Computed values

gaseous WOF3(NHMe2), name: (dimethylamine)trifluorooxotungsten | ωB97M-V//ωB97X-D3(BJ) (remark: not checked against measurements; a ground state's spin is unsure) | electron affinity E(optimized neutral) − E(optimized anion): 0.78 eV
gaseous Ni(OMe), name: methoxonickel | PBE0-D3(BJ)//ωB97X-D3(BJ) (remark: not checked against measurements; a ground state's spin is unsure) | electron affinity E(optimized neutral) − E(optimized anion): 1.13 eV
gaseous AsH2(SiH3), name: (silyl)arsine | PBE0-D3(BJ)//ωB97X-D3(BJ) (remark: not checked against measurements; the ion is at best metastable) | electron affinity E(optimized neutral) − E(optimized anion): -0.31 eV | vertical detachment energy of the anion: 0.84 eV
gaseous InCl3(CO), name: carbonyltrichloroindium | B2GP-PLYP-D3(BJ)//ωB97X-D3(BJ) (remark: not checked against measurements; the ion is at best metastable) | electron affinity E(optimized neutral) − E(optimized anion): 1.98 eV | vertical detachment energy of the anion: 3.02 eV
gaseous ZnEt2(OH2), name: aquadiethylzinc | B2GP-PLYP-D3(BJ)//ωB97X-D3(BJ) (remark: not checked against measurements; the ion is at best metastable; a dipole-bound anion wouldn't show in this basis) | EA_ad (anion is a loosely bound fragment complex): -0.36 eV
gaseous SiH3Br, name: bromosilane | r2SCAN-D4//ωB97X-D3(BJ) (remark: not checked against measurements; the ion is at best metastable) | electron affinity E(optimized neutral) − E(optimized anion): 0.18 eV | vertical detachment energy of the anion: 2.08 eV
gaseous HfCl3(OH2), name: aquatrichlorohafnium | ωB97M-V//ωB97X-D3(BJ) (remark: not checked against measurements) | electron affinity E(optimized neutral) − E(optimized anion): 1.10 eV
gaseous AlH(hmds), name: (bis(trimethylsilyl)amido)hydridoaluminium | ωB97M-V//ωB97X-D3(BJ) (remark: not checked against measurements) | electron affinity E(optimized neutral) − E(optimized anion): 1.41 eV
gaseous AlMeCl2, name: dichloro(methyl)aluminium | CCSD(T)//ωB97X-D3(BJ) (remark: not checked against measurements) | electron affinity E(optimized neutral) − E(optimized anion): 0.81 eV | vertical detachment energy of the anion: 1.92 eV
gaseous SOF2, name: thionyl fluoride | B2GP-PLYP-D3(BJ)//ωB97X-D3(BJ) | electron affinity E(optimized neutral) − E(optimized anion): 1.19 eV
gaseous SnH(NMe3), name: hydrido(trimethylamine)tin | ωB97M-V//ωB97X-D3(BJ) (remark: not checked against measurements) | EA_ad (anion is a loosely bound fragment complex): 0.42 eV
gaseous HfF(NH3), name: amminefluorohafnium | r2SCAN-D4//ωB97X-D3(BJ) (remark: not checked against measurements; a ground state's spin is unsure; more diffuse functions might bind the anion more) | electron affinity E(optimized neutral) − E(optimized anion): 0.23 eV | vertical detachment energy of the anion: 0.23 eV
gaseous LaCl2(NCMe), name: (acetonitrile)dichlorolanthanum | ωB97M-V//ωB97X-D3(BJ) (remark: not checked against measurements) | electron affinity E(optimized neutral) − E(optimized anion): 1.88 eV
gaseous SiMe2(Me-amd), name: (N,N'-dimethylacetamidinato)dimethylsilicon | ωB97M-V//ωB97X-D3(BJ) (remark: not checked against measurements) | EA_ad (rearranged anion structure): 0.82 eV
gaseous P(OH)2, name: dihydroxophosphorus | ωB97M-V//ωB97X-D3(BJ) (remark: not checked against measurements; a ground state's spin is unsure) | EA_ad (anion is a loosely bound fragment complex): 0.51 eV | VDE of the anion (dissociated into weakly bound fragments): 1.78 eV
gaseous MoCl4I, name: tetrachloroiodomolybdenum | CCSD(T)//ωB97X-D3(BJ) (remark: not checked against measurements) | electron affinity E(optimized neutral) − E(optimized anion): 4.16 eV